Calculated properties

DFT (LDA) predicts that Ga3InP2Sb2 (P-4m2) (remark: without LO-TO splitting) has a highest optical phonon frequency at Γ of 328 1/cm.
MACE-MPA-0 (machine-learned potential) gives Au3AgCu2 (P4/mmm) a compression modulus of 120 GPa.
DFT-PBEsol gives BaF6Si (R-3) a minimum optical phonon frequency ω_min at the Γ point (imaginary modes negative) of 84.37 1/cm, a ⟨ε∞⟩ of 2.153, an orientationally averaged refractive index in the long-wavelength limit of 1.467 and a birefringence n∥ − n⊥ relative to the optic axis of -0.003.
GAM gives CuIrLa (P-6m2) (remark: doubtful: it relaxed to a cell whose proportions differ from the given one's by over 8%) a direction-averaged resistivity scaling figure of merit (ρ0λ) of 18.61 10⁻¹⁶ Ω m², a ρλ figure of merit for basal-plane transport of 15.84 10⁻¹⁶ Ω m², a (ρλ)_c of 28.64 10⁻¹⁶ Ω m², a Poisson's ratio νH in the Hill approximation of 0.350, a vL (polycrystal) of 3.318 km/s and a polycrystalline transverse sound velocity of 1.595 km/s.